* Ti8Mo4NiRh3 intermetallic (#221): MS-PBEl (remark: doubtful: it includes the strain energy of another functional's geometry) energy relative to the composition-weighted average of Ti2MoNi and Ti2MoRh in their Fm-3m forms -3.972 meV atom⁻¹